DFT results

bare cubic TaN(100), distorted, reaction Hf(OiPr)4 → Hf(OiPr)3* + OiPr* (Hf(OiPr)4 = tetraisopropoxohafnium), 1.54 nm² cell by r2SCAN+rVV10 (remark: a structure isn't fully relaxed; the ideal slab's distortion is peculiar to this cell) -> q_B(reacting Ta, TS) from Bader charge analysis 1.77 e, q_B(reacting Hf, TS) from Bader charge analysis 2.41 e, q_B(reacting O, TS) from Bader charge analysis -1.21 e